With optB88-vdW, we obtain for tetragonal Sc3VRu4 (#123) a N(E) within ~0.2 eV of EF of 0.474 states/eV per atom.

Calculations on hexagonal ordered CaMg1.5Zn0.5(10-10) (#194) (15.9 Å thick layer) with r²SCAN yield a N(E) within ~0.2 eV of EF of 0.631 states/eV per atom.

Calculations on cubic ReAl12(001) (#204) (3.7 Å thick layer) with HSE06 yield a N(E) within ~0.2 eV of EF of 0.419 states/eV per atom.

With HSEsol, we obtain for trigonal CoAuIn (#156) a N(E) within ~0.2 eV of EF of 0.252 states/eV per atom, a spin polarisation near the Fermi level of -21.40 % and a maximum spin magnetic moment on a single atom of 1.946 μB.

With N12, we obtain for monoclinic In4Sn5(010) (#12) (9.6 Å thick layer) (remark: doubtful) a N(E) within ~0.2 eV of EF of 0.438 states/eV per atom.

Calculations on tetragonal SrIr2Ge2(100) (#139) (4.2 Å thick layer) with PBEsol (remark: doubtful) yield a N(E) within ~0.2 eV of EF of 0.768 states/eV per atom.

Calculations on tetragonal VRuGa(100) (#107) (10.5 Å thick layer) with r²SCAN yield a N(E) within ~0.2 eV of EF of 0.637 states/eV per atom.

With r2SCAN+SOC, we obtain for the (10-11) surface of Ag2Cu5 (R-3m) (11.5 Å film) a N(E) within ~0.2 eV of EF of 0.295 states/eV per atom.

With PBEsol, we obtain for trigonal Fe3Co2Ni(11-20) (#156) (4.9 Å thick layer) (remark: not the ground state) a N(E) within ~0.2 eV of EF of 1.093 states/eV per atom, a spin polarisation near the Fermi level of -63.60 % and a maximum spin magnetic moment on a single atom of 2.919 μB.

Calculations on orthorhombic EuNiSi2(001) (#63) (8.0 Å thick layer) with HSE06 (remark: not the ground state) yield a N(E) within ~0.2 eV of EF of 0.332 states/eV per atom, a spin polarisation near the Fermi level of 9.13 % and a maximum spin magnetic moment on a single atom of 6.944 μB.

Calculations on the (110) surface of Ce2Ru2Al (Cmce) (10.1 Å film) with PBEsol (remark: doubtful: the cells may differ in a second way, such as a distortion that only some of them made, so their differences needn't come from the stated change) yield a N(E) within ~0.2 eV of EF of 1.522 states/eV per atom.

Calculations on the (010) surface of Cu2NiO3 (Pmmn) (4.7 Å film) with HSEsol (remark: not the ground state) yield a N(E) within ~0.2 eV of EF of 0.212 states/eV per atom and a spin polarisation near the Fermi level of -1.50 %.

With LDA, we obtain for a film, in (110) orientation, of WRu3Al2 (~8 Å thick ({110} of the parent cubic lattice), outermost Al replaced by Ga) a N(E) within ~0.2 eV of EF of 0.703 states/eV per atom.

Calculations on a film, in (010) orientation, of Ca3YZr2N6 (~10 Å thick ({11-20} of the parent hexagonal lattice), outermost Ca replaced by Sr) with GAM yield a N(E) within ~0.2 eV of EF of 0.586 states/eV per atom.

With HSEsol, we obtain for orthorhombic YIrSi(010) (#62) (4.2 Å thick layer) a N(E) within ~0.2 eV of EF of 0.484 states/eV per atom.

With r²SCAN, we obtain for zeta-Fe2N-type CV2(001) (12.5 Å thick layer) a N(E) within ~0.2 eV of EF of 0.424 states/eV per atom.

With PBEsol, we obtain for the (10-10) surface of Y3AuAl3Ge2 (P-62m) (18.1 Å film) a N(E) within ~0.2 eV of EF of 0.464 states/eV per atom.

Calculations on cubic RhGaSb(110) (#216) (4.3 Å thick layer) with EV93 yield a N(E) within ~0.2 eV of EF of 0.689 states/eV per atom.

With r²SCAN, we obtain for orthorhombic Sc2Si3(100) (#43) (9.0 Å thick layer) a N(E) within ~0.2 eV of EF of 0.523 states/eV per atom.

Calculations on orthorhombic NbPtSi(110) (#62) (9.8 Å thick layer) with r²SCAN yield a N(E) within ~0.2 eV of EF of 0.650 states/eV per atom.

With r²SCAN, we obtain for orthorhombic Sc2TiRu3Si3(010) (#38) (11.6 Å thick layer) a N(E) within ~0.2 eV of EF of 0.561 states/eV per atom.

Calculations on tetragonal CoPd2Al3 (#123) with HSE06 yield a N(E) within ~0.2 eV of EF of 0.299 states/eV per atom, a spin polarisation near the Fermi level of -21.81 % and a maximum spin magnetic moment on a single atom of 1.433 μB.

With PBEsol, we obtain for tetragonal RuGeSi(001) (#129) (5.4 Å thick layer) a N(E) within ~0.2 eV of EF of 0.522 states/eV per atom.

With HSE06, we obtain for hexagonal Zr4RuAlC2(11-20) (#187) (6.5 Å thick layer) (remark: doubtful) a N(E) within ~0.2 eV of EF of 0.360 states/eV per atom.

Calculations on tetragonal Pd5Zn4Al(110) (#123) (8.8 Å thick layer) with HSE06 (remark: doubtful) yield a N(E) within ~0.2 eV of EF of 0.240 states/eV per atom.

With r²SCAN, we obtain for rhombohedral YAgAl4Ge2(11-20) (#166) (8.4 Å thick layer) a N(E) within ~0.2 eV of EF of 0.335 states/eV per atom.

With WC, we obtain for the (110) surface of Ir2ZnAl (Fm-3m) (10.6 Å film) (remark: doubtful) a N(E) within ~0.2 eV of EF of 0.519 states/eV per atom.

Calculations on tetragonal TiMo2(110) (#139) (6.6 Å thick layer) with PBEsol yield a N(E) within ~0.2 eV of EF of 1.187 states/eV per atom.

Calculations on tetragonal V4Al3 (#139) with HISS yield a N(E) within ~0.2 eV of EF of 0.286 states/eV per atom.

Calculations on the (110) surface of ScIrCoIn (F-43m) (6.7 Å film) with HSE06 yield a N(E) within ~0.2 eV of EF of 0.450 states/eV per atom.

Calculations on tetragonal AuCu2Zn(100) (#119) (7.5 Å thick layer) with HSE06 yield a N(E) within ~0.2 eV of EF of 0.244 states/eV per atom.

Calculations on orthorhombic Ti3ZnAl (#63) with HSE12 yield a N(E) within ~0.2 eV of EF of 0.624 states/eV per atom.